## Pd5Sn [Cmme], (110) surface, 4.5 Å film
WC results
electron work function: 5.1 eV

## LaSc3I4Br4 [Cm, #8]
r²SCAN+D3(BJ) results
electronic DOS in a window of about ±0.4 eV centered on the Fermi energy: 0.743 states/eV per atom

## Ti3AlC [R-3m, #166], Cr dopant on an Al site, site fraction 1/7
DFT-PBEsol results
electronic DOS in a window of about ±0.4 eV centered on the Fermi energy: 0.635 states/eV per atom

## Ga3Al2N2Sb3 [Cm, #8]
vdW-DF3-opt2 results
remark: doubtful: it includes the strain energy of another functional's geometry
formation energy: -0.1 eV/atom